At the scalar-relativistic r²SCAN level, an isolated pair of neutral Ga and Te atoms (lowest electronic state found, head-on collision, by centre-of-mass energy) (remark: not checked against measurements) shows a distance of closest approach r0 at E = 1000 eV of 0.648 Å and a distance of closest approach r0 at E = 3000 eV of 0.4625 Å.
According to scalar-relativistic ωB97M-V, an isolated Li⁰–As⁰ atom pair (lowest electronic state found, head-on collision, vs. center-of-mass energy) (remark: not checked against measurements) has a distance of closest approach r0 at E = 1 eV of 1.674 Å, a distance of closest approach r0 at E = 3 eV of 1.516 Å, a distance of closest approach r0 at E = 10 eV of 1.199 Å, a distance of closest approach r0 at E = 30 eV of 0.913 Å, a distance of closest approach r0 at E = 100 eV of 0.659 Å and a distance of closest approach r0 at E = 300 eV of 0.458 Å.
According to scalar-relativistic MP2, an isolated As⁰–Sn⁰ atom pair (lowest electronic state found, head-on collision, vs. center-of-mass energy) (remark: not checked against measurements) has a distance of closest approach r0 at E = 1 eV of 1.866 Å, a distance of closest approach r0 at E = 3 eV of 1.784 Å, a distance of closest approach r0 at E = 10 eV of 1.617 Å, a distance of closest approach r0 at E = 30 eV of 1.398 Å, a distance of closest approach r0 at E = 100 eV of 1.129 Å and a distance of closest approach r0 at E = 300 eV of 0.899 Å.
At the scalar-relativistic Hartree-Fock level, an isolated Li⁰–Te⁰ atom pair (lowest electronic state found, head-on collision, vs. center-of-mass energy) (remark: not checked against measurements) shows a distance of closest approach r0 at E = 1 eV of 1.821 Å, a distance of closest approach r0 at E = 3 eV of 1.657 Å, a distance of closest approach r0 at E = 10 eV of 1.370 Å, a distance of closest approach r0 at E = 30 eV of 1.061 Å, a distance of closest approach r0 at E = 100 eV of 0.771 Å and a distance of closest approach r0 at E = 300 eV of 0.545 Å.
According to scalar-relativistic CCSD(T), an isolated C⁰–Lu⁰ atom pair (lowest electronic state found, head-on collision, vs. center-of-mass energy) (remark: not checked against measurements) has a distance of closest approach r0 at E = 3000 eV of 0.2871 Å.
At the scalar-relativistic LDA level, an isolated N⁰–Ar⁰ atom pair (lowest electronic state found, head-on collision, vs. center-of-mass energy) (remark: not checked against measurements) shows a distance of closest approach r0 at E = 1000 eV of 0.328 Å and a distance of closest approach r0 at E = 3000 eV of 0.1975 Å.
At the scalar-relativistic MP2 level, an isolated Zn⁰–W⁰ atom pair (lowest electronic state found, head-on collision, vs. center-of-mass energy) (remark: not checked against measurements) shows a distance of closest approach r0 at E = 300 eV of 0.871 Å.
According to scalar-relativistic PBE0, an isolated Ar⁰–Ba⁰ atom pair (lowest electronic state found, head-on collision, vs. center-of-mass energy) (remark: not checked against measurements) has a distance of closest approach r0 at E = 1 eV of 2.565 Å, a distance of closest approach r0 at E = 3 eV of 2.235 Å, a distance of closest approach r0 at E = 10 eV of 1.874 Å, a distance of closest approach r0 at E = 30 eV of 1.538 Å, a distance of closest approach r0 at E = 100 eV of 1.177 Å and a distance of closest approach r0 at E = 300 eV of 0.871 Å.